Q: What does r2SCAN give for gallium replacing zinc in Sr<sub>3</sub>CoZnO<sub>6</sub> [R-3c, #167] (1 in every 4 substituted)?
A: The lattice constant a is 9.510 Å, the lattice constant c is 10.76 Å, the mean distance from the doped site to its 6 nearest neighbours is 2.053 Å and the change in volume per atom is -0.328 %.

Q: What does r2SCAN give for Ge substituting for P (site 1 of 6) in InAlP2 [Cm] (1 in 18)?
A: The lattice constant a is 17.74 Å, the lattice constant b is 3.974 Å, the lattice constant c is 8.080 Å, the mean distance from the doped site to its 4 nearest neighbours is 2.571 Å and the change in volume per atom is 0.559 %.

Task: estimate the r2SCAN result for zirconium replacing scandium (site 2 of 2) in ScInGaN<sub>3</sub> [P3m1, #156] (1 in every 6 substituted).
Answer: lattice constant a 3.428 Å, lattice constant c 16.44 Å, mean distance from the doped site to its 4 nearest neighbours 2.066 Å and change in volume per atom 1.177 %

Task: estimate the PBEsol result for gold replacing mercury (site 1 of 2) in Hg<sub>3</sub>ZrS<sub>2</sub>Cl<sub>6</sub> [P2<sub>1</sub>/c, #14] (1 in every 6 substituted).
Answer: lattice constant a 6.592 Å, lattice constant b 7.273 Å, lattice constant c 13.03 Å, mean distance from the doped site to its 2 nearest neighbours 2.359 Å and change in volume per atom -4.222 %

Task: estimate the r2SCAN result for Ba<sub>3</sub>Ir<sub>4</sub>Ge<sub>4</sub> [I-42m, #121].
Answer: lattice constant a 7.865 Å and lattice constant c 7.865 Å

Q: What does r2SCAN give for Cl substituting for O (site 2 of 3) in BaHfAs2O8 [C2/m] (1 in 24)?
A: The lattice constant a is 8.744 Å, the lattice constant b is 5.566 Å, the lattice constant c is 8.011 Å, the mean distance from the doped site to its nearest neighbour is 2.635 Å and the change in volume per atom is 2.503 %.

Task: estimate the r2SCAN result for silicon replacing aluminum in Sc<sub>4</sub>Cu<sub>2</sub>GaAl [R-3m, #166] (1 in every 4 substituted).
Answer: lattice constant a 4.670 Å, lattice constant c 22.90 Å, mean distance from the doped site to its 14 nearest neighbours 3.061 Å and change in volume per atom -0.886 %

Task: estimate the PBEsol result for aluminum replacing gallium (12-fold site) in Tb<sub>4</sub>PtGa<sub>12</sub> [Im-3m, #229] (1 in every 24 substituted).
Answer: lattice constant a 8.487 Å, mean distance from the doped site to its 12 nearest neighbours 2.907 Å and change in volume per atom 0.062 %